Calculated properties

clean W(110) surface, reaction HfCp(NMe2)3 → C11H22HfN3* + H* (by C-H scission; HfCp(NMe2)3 = (cyclopentadienyl)tris(dimethylamido)hafnium) at a full inhibitor layer of ethanethiol (bound by EtSH → C2H5S* + ½ H2; 6.1 per nm²), lateral cell area: 1.48 nm² by r2SCAN+rVV10 (remark: an unconfirmed saddle) → reacting C-H distance at the transition state 1.79 Å, reacting H-W distance at the transition state 2.49 Å, reacting C-W distance at the transition state 3.75 Å